MgZn3S4 (Pmm2) by LAK → hole mass (harmonic mean over directions) 0.518 m_e
L12 NbRu3, -2.4% isotropic strain within the (001) plane by PBE+D3(BJ) (remark: without LO-TO splitting) → highest zone-center phonon 229 cm-1
Al3B3N5As (Cm) by HSE06@PBE → computed smallest direct gap 1.912 eV
Nb2MoN3 (P-6m2) by MACE-MPA-0 (machine-learned potential) → volume 11 Å³/atom